| Formula | Symmetry | Method | Result |
|---|---|---|---|
| Al8NiHf2 | P4/mmm | r2SCAN | states at the Fermi level per eV per atom of its element (Hf 5d) 0.67; states at the Fermi level per eV per atom of its element (Ni 3d) 0.29; states at the Fermi level per eV per atom of its element (Al 3p) 0.20 |
| Y2CaSrSe4 | P2/m | r2SCAN+rVV10 | states at the Fermi level per eV per atom of its element (Sr 4d) 0.34; states at the Fermi level per eV per atom of its element (Ca 3d) 0.28; states at the Fermi level per eV per atom of its element (Y 4d) 0.96; states at the Fermi level per eV per atom of its element (Se 4p) 0.061 |
| Ag15InAl4 | P4/mmm | r2SCAN | states at the Fermi level per eV per atom of its element (Ag 4d) 0.049; states at the Fermi level per eV per atom of its element (In 5s) 0.086; states at the Fermi level per eV per atom of its element (In 5p) 0.54; states at the Fermi level per eV per atom of its element (Al 3p) 0.57 |
| Ba4AgAl | P4/mmm | r2SCAN+rVV10 | states at the Fermi level per eV per atom of its element (Ba 5d) 0.69; states at the Fermi level per eV per atom of its element (Ag 4d) 0.028; states at the Fermi level per eV per atom of its element (Al 3p) 0.72 |